Simulation summary

DFT-r2SCAN run on La5Fe2Bi (Fmmm) finished: shortest Fe–Fe bond length = 2.51 Å, NN La–Fe separation = 3.04 Å, NN La–Bi separation = 3.44 Å
r2SCAN+rVV10 run on cubic Cs2PuI6 (Fm-3m) finished: NN Pu–I separation = 2.98 Å, NN Cs–I separation = 4.16 Å
r2SCAN+rVV10 run on orthorhombic Cs2Na2TiTe4 (C222) finished: NN Ti–Te separation = 2.63 Å, NN Na–Te separation = 3.00 Å, NN Cs–Te separation = 3.92 Å
DFT-r2SCAN run on orthorhombic Pd4SnSi (Pnma) finished: NN Pd–Si separation = 2.43 Å, NN Pd–Sn separation = 2.60 Å